formula; case; functional; lowest Wiberg bond order from B to the ligand's phenolic O; highest Wiberg bond order from B to the ligand's phenolic O; Wiberg index W_B–OH
monoanion [B(C6H4O2)(OH)2]⁻ in water solution; "tetrahedral, singlet, ligand bound by 2 phenolic O; ligand, in any protonation state: catecholate"; ωB97M-V/SMD//B3LYP-D4 with no outer waters; 0.66; 0.68; 0.83